Computed values

Within GGA-PBEsol, IrV₃Zr₂ (space group P6₃/mmc) is found to have a density of states within about 0.4 eV of the Fermi level of 1.057 states/eV per atom.
Within HSE, TiSc₈C₆ (space group P1) (middle pair) (remark: doubtful: it includes the strain energy of another functional's geometry) is found to have an interaction energy of the pair (negative for attraction) of -0.103 eV.
Sr4PbO6 (space group R-3c) was studied in GGA-PBEsol, where its formation energy equals -2.37 eV/atom.
An O substitutional on P (site 1 of 2) in PtMgP (space group Pmc2₁) (1 in every 8 substituted) was studied in r2SCAN+SOC, where its density of states within about 0.4 eV of the Fermi level equals 0.268 states/eV per atom.
Sc3AuAl2 (space group P4/mmm) was studied in HSE, where its bulk modulus equals 89 GPa.
A neutral Ni vacancy (next to 1 Al and 11 Ni) in Ni8Al (space group I4/mmm) (27-atom cell, Ni-rich) was studied in SevenNet-0 (machine-learned potential), where its formation energy equals 1.34 eV.
The (101̄0) surface plane of Cu₃Ti (space group P6₃/mmc) (film thickness 9.2 Å) was studied in HISS, where its work function equals 4.03 eV.
Within PBEsol+DMFT, a Nb substitutional on Ti (3-fold site) in TiWC₂ (space group P31m) (1 in every 9 substituted) is found to have a largest lasting moment of a d shell in the paramagnet of 0.157 μB and a largest instantaneous moment of a d shell of 1.663 μB.